Simulation summary

With r2SCAN+D3(BJ), we obtain for a 2D form of rhombohedral InSbSeTe₂ (R-3m) (2 monolayers) an electron affinity of 4.2 eV.
Calculations on the (100) facet of orthorhombic Ga₂AlN₂P (Imm2) (8.5 Å thick layer) with HISS yield an electron affinity of 3.2 eV.
Calculations on the (110) facet of tetragonal MgZnTe₂ (I-42d) (11.1 Å thick layer) with HSE06 yield an electron affinity of 3.1 eV.
Calculations on the (100) facet of orthorhombic Ca₂SnS₄ (Pbam) (7.0 Å thick layer) with r2SCAN+D3(BJ) yield an electron affinity of 4.2 eV.
Calculations on the (100) facet of triclinic FrGaSSe (P-1) (16.6 Å thick layer) with HSE06 yield an electron affinity of 2.4 eV.
With r2SCAN+rVV10, we obtain for a 2D form of rhombohedral platinum diselenide (PtSe₂) (R-3m) (3 monolayers) an electron affinity of 4.6 eV.
Calculations on a (001) film of Tl2ZrBr6 (about 12 Å thick (on the ordered crystal's own axes)) with LDA yield an electron affinity of 4.1 eV.
Calculations on the (010) facet of monoclinic Nb₂Te₃ (P2₁/m) (3.6 Å thick layer) with optPBE-vdW yield an electron affinity of 4.7 eV.